Calculated properties

Formula; Symmetry; Functional; Wavelength of the dip in R(λ) [nm]; Reflectance at the dip [%]
ZrPtCuZn; F-43m; r2SCAN meta-GGA; 590; 32
Ti₂Pt₂Cu intermetallic; P4/mbm; r2SCAN meta-GGA; 400; 44